With r²SCAN+rVV10 with PBEsol's Born charges and ε∞, we obtain for a SrZrO3-based perovskite alloy with 1 Zn on the Zr sublattice and 2 La on the Sr sublattice per 8 formula units (minimum-energy configuration among those sampled, fully optimized, P1 symmetry, a ≤ b ≤ c in pseudocubic notation, monodomain, clamped-cell response at 0 K) (remark: this method missed its lab check; the cell is polar, so this may be a frozen ferroelectric's response) a smallest eigenvalue of the static dielectric tensor of 30.8, an intermediate principal static dielectric constant of 31.1 and a static relative permittivity εr (maximum principal value) of 34.9.
With r²SCAN ΔSCF on r²SCAN+rVV10 geometries, we obtain for a Cl atom (bonded to 3 Rh of the surface; one of 2 alike) of reacted MoOCl4 (split into Cl2MoO (on Rh) and 2 × Cl (on Rh)) on uncovered (111) face of rhodium (adsorbed at an areal density of 1.01/nm²) (remark: its lab check passed, but had no case like this; other products may be lower) a Cl 2p3/2 BE (vs. EF, one-point calibration to experiment) of 198.57 eV.
Calculations on Be on Ga's site next to In on Ga's site in wurtzite GaN [P63mc] (charge 0, spin 1/2, about C1 symmetry, nucleus: N with 3 Ga at 1.94 Å, with the most spin) with r²SCAN on HSE06 geometries yield a ¹⁴N quadrupole coupling constant e²qQ/h of 3.92 MHz and a N↑ − N↓ in the atom's Voronoi cell of 0.733 electrons.
Calculations on the band of the Hf-Cl stretch of Cl bonded to Hf (one mode per cell) at the reacting site after the step MoCl5 → MoCl4* + Cl* on clean monoclinic HfO2(-111) surface (simulation cell of 1.3 nm²) with r²SCAN+rVV10 (remark: not checked against measurements; the product may have lower forms; less sure, as it couples to atoms that were held) yield a surface-normal component of the infrared intensity per cell of 16 km/mol.